Formula; Space group; System; Functional; Remark; Result
Ir(111) (clean surface); -; "surface Ir atom (bonded to 9 Ir, and to Hf of the adsorbate; level with the adsorbate-free surface's top heavy atom) beside intact adsorbed HfI4, adsorbed at a surface density of 0.98 × 10¹⁴ per cm²"; r2SCAN+rVV10; "partly dissociated, with a bond stretched by over 18%; at best metastable, as a reacted form is lower"; "shortest bond length Ir-Ir 2.65 Å; longest bond length Ir-Ir 2.77 Å; bond length Ir-Hf (to the adsorbate) 2.45 Å"
2H-WS2; P63/mmc; C on W's site; DFT-HSE06; -; "zero phonon line (electron capture at charge 0) 1.02 eV; relaxation energy (electron capture at charge 0) 0.06 eV; emission peak if radiative (electron capture at charge 0) 0.96 eV; emission width at 300 K (electron capture at charge 0) 0.13 eV"
two-atom system of uncharged Co and Tc in free space; -; lowest state found, referenced to the free atoms; scalar-relativistic PBE0; not checked against measurements; interaction energy (2 Å apart) -1.398 eV
amorphous InGaZnO_x (In/Ga/Zn molar ratio 2/1/2); -; "In atom (bonded to 5 O; 2.50 Å from the defect) at interstitial H (charge +1; as a hydroxyl; nearest metals Zn at 2.4 Å, In at 2.5 Å, Ga at 2.5 Å, Ga at 2.5 Å and Zn at 2.6 Å)"; DFT-r2SCAN; "such values missed their lab check, which had only other elements; a learned potential made the glass"; "quadrupole coupling C_Q of ¹¹⁵In 337 MHz; field-gradient asymmetry η 0.33"